Simulation summary

r2SCAN run on AlN, Ag_Al, charge -2 (remark: such values missed their lab check, which had only other elements) finished: initial-state Al 2p binding-energy shift from the perfect crystal (mean over 3 atoms 3.0 Å from the defect's centre) = -1.02 eV, initial-state Al 2p binding-energy shift from the perfect crystal (mean over 6 atoms 3.1 Å from the defect's centre) = -1.17 eV, initial-state Al 2p binding-energy shift from the perfect crystal (mean over 2 atoms 3.2 Å from the defect's centre) = -1.13 eV
r2SCAN run on sapphire (Al2O3), Sb_Al, charge +2 (remark: such values missed their lab check, which had only other elements) finished: initial-state Al 2p binding-energy shift from the perfect crystal (one atom 2.8 Å from the defect's centre) = 1.20 eV, initial-state Al 2p binding-energy shift from the perfect crystal (mean over 3 atoms 2.9 Å from the defect's centre) = 0.96 eV, initial-state Al 2p binding-energy shift from the perfect crystal (mean over 2 atoms 3.3 Å from the defect's centre) = 0.77 eV